{"formula": "H2 adsorbed on Mo(110) with an F precoverage of 10.7 nm⁻²", "case": "1.12 nm² cell", "xc": "rev-vdW-DF2", "remark": "this method missed its lab check on clean surfaces; an adsorbed state may be short-lived; it may split as it lands; the layer has a lower arrangement that the search missed", "change in adsorption energy relative to the clean surface (positive = weaker binding) [eV]": 0.10}
{"formula": "Ru(CO)4 adsorbed on Ru(0001) with an H precoverage of 3.9 nm⁻²", "case": "1.02 nm² cell", "xc": "r2SCAN+rVV10//rev-vdW-DF2", "remark": "the same calculation in rev-vdW-DF2 missed its lab check on clean surfaces; a ligand is bound by another atom than usual; an adsorbed state may be short-lived; it may split as it lands; the search may have missed a lower arrangement of the layer", "change in adsorption energy relative to the clean surface (positive = weaker binding) [eV]": 0.12}
{"formula": "CH3 on acac-precovered Rh(111) (1.9 acac/nm²)", "case": "1.57 nm² cell, acac: acetylacetonate", "xc": "r2SCAN+rVV10//rev-vdW-DF2", "remark": "the same calculation in rev-vdW-DF2 missed its lab check on clean surfaces; the slab's lower magnetic state isn't used; the clean surface's cell may differ in width", "change in adsorption energy relative to the clean surface (positive = weaker binding) [eV]": 0.09}